## Sr2CaBi2 in Cmc2_1
SevenNet-0 (machine-learned potential) results
lowest optical phonon frequency at Γ (imaginary shown as negative): 35.23 cm^-1

## V2Ir3Zn in P4/mmm
PET-MAD-S 1.6 (machine-learned potential) results
lowest optical phonon frequency at Γ (imaginary shown as negative): 66.56 cm^-1

## PZT 50/50 in P4/mmm
MACE-MPA-0 (machine-learned potential) results
lowest optical phonon frequency at Γ (imaginary shown as negative): -214.6 cm^-1

## HfZn3Ga3 in R-3m
PET-MAD-S 1.6 (machine-learned potential) results
lowest optical phonon frequency at Γ (imaginary shown as negative): 25.28 cm^-1

## CoRhAl in P3m1
PET-OMat-S (machine-learned potential) results
lowest optical phonon frequency at Γ (imaginary shown as negative): 74.64 cm^-1

## AlSc6InN8 in C2/m
PET-OMat-S+D3(BJ) (machine-learned potential) results
lowest optical phonon frequency at Γ (imaginary shown as negative): -64.25 cm^-1

## KRbLa2O4 in P-6m2
MACE-MPA-0 (machine-learned potential) results
lowest optical phonon frequency at Γ (imaginary shown as negative): 36.27 cm^-1

## ScInAl2N4 in P3m1
DFT-PBEsol results
lowest optical phonon frequency at Γ (imaginary shown as negative): 84.06 cm^-1
average electronic part of the relative permittivity: 5.942
static refractive index n(0) averaged over directions: 2.438

## PuCoC2 in Amm2
DFT (r2SCAN) results
remark: doubtful
lowest optical phonon frequency at Γ (imaginary shown as negative): 155.3 cm^-1

## TiCoIrPt in P4_222
PET-OMat-S (machine-learned potential) results
lowest optical phonon frequency at Γ (imaginary shown as negative): -104.7 cm^-1

## Al2BiO5 in C2/c
MACE-MPA-0 (machine-learned potential) results
lowest optical phonon frequency at Γ (imaginary shown as negative): -130.4 cm^-1

## NbV4Ir in F-43m
DFT-PBEsol results
lowest optical phonon frequency at Γ (imaginary shown as negative): 92.89 cm^-1

## TiW3S7Te in P3m1
rVV10 results
lowest optical phonon frequency at Γ (imaginary shown as negative): 14.22 cm^-1

## Mg2Pb2P3As in C2
PET-MAD-S 1.6 (machine-learned potential) results
lowest optical phonon frequency at Γ (imaginary shown as negative): 58.55 cm^-1

## Rb2AgLaCl6 in Fm-3m, on the lattice of Cs2AgLaCl6
DFT-PBEsol results
lowest optical phonon frequency at Γ (imaginary shown as negative): -52.49 cm^-1
average electronic part of the relative permittivity: 3.102
static refractive index n(0) averaged over directions: 1.761
refractive index difference ne − no: 0.000

## LiTiRhSn in F-43m
DFT-PBEsol results
lowest optical phonon frequency at Γ (imaginary shown as negative): 185.9 cm^-1
average electronic part of the relative permittivity: 20.87
static refractive index n(0) averaged over directions: 4.569
refractive index difference ne − no: 0.000

## Fe2Al3Sn in Fd-3m
SevenNet-l3i5 (machine-learned potential) results
lowest optical phonon frequency at Γ (imaginary shown as negative): -25.10 cm^-1

## FeCu2Ga3 in P4/mmm
hybrid DFT (HSE06) results
lowest optical phonon frequency at Γ (imaginary shown as negative): 83.18 cm^-1

## Pb3Sc2O6 in I4/mmm
MACE-MPA-0 (machine-learned potential) results
lowest optical phonon frequency at Γ (imaginary shown as negative): -79.68 cm^-1

## V5AuC2 in Immm
PET-MAD-S 1.6 (machine-learned potential) results
lowest optical phonon frequency at Γ (imaginary shown as negative): 102.1 cm^-1

## RhGa2 in Fm-3m
PET-OMat-S (machine-learned potential) results
lowest optical phonon frequency at Γ (imaginary shown as negative): 165.6 cm^-1

## H5PCl2 in Imm2
PBEsol+D3 results
lowest optical phonon frequency at Γ (imaginary shown as negative): -26.81 cm^-1

## HfV3Ga2C2 in P3m1
PET-OMAD-S (machine-learned potential) results
lowest optical phonon frequency at Γ (imaginary shown as negative): 82.23 cm^-1

## SrZrF6 in Fm-3m
PET-OMat-S (machine-learned potential) results
lowest optical phonon frequency at Γ (imaginary shown as negative): 26.57 cm^-1